Simulation summary

Crystal; Space group; Case; Method; Remark; Electron effective mass [m0]; observed
SrBa3Si2O8; No. 38; -; r2SCAN; -; 0.54; -
Ag2CO3; P21/m; +1.5% uniaxial strain along [100], other dimensions held; BEEF-vdW; -; 0.70; -
silica; No. 14; -; SG4; -; 0.51; SiO2 (amorphous): electron mass = 0.5 m_e (film, tunnelling effective mass, thermally grown thin oxide, Fowler-Nordheim tunnelling)
GeSb4S7; P-3m1; -; r2SCAN+rVV10; -; 0.23; -
Ga2Na2SeTe3; No. 42; (010) plane strained biaxially by +2.4%, remaining dimensions unchanged; PBEsol; -; 0.25; -
high-temperature copper(I) cyanide; -; in the unit cell of AgCN; r2SCAN+D3(BJ); -; 0.71; -
AuLiSr2P2; No. 25; -; HISS+SOC; doubtful: the gap is so narrow that the bands may be inverted; 0.65; -
carbon dioxide; No. 136; at 6 GPa; rVV10; -; 0.80; -
C18H14N2S4; No. 14; biaxially strained by -0.5% in the (100) plane; vdW-DF-C09; doubtful; 3.11; -
cinnabar-type mercury selenide; No. 154; in the unit cell of HgS; r2SCAN+D3(BJ); doubtful; 0.60; unstrained HgSe (F-43m): electron mass = 0.03 m_e (density-of-states)
Ga2AsPO6; No. 160; -; PBEsol; -; 0.39; -
Sn3Si3N8; No. 5; [001] axis strained uniaxially by +1%; HSE06; -; 0.29; -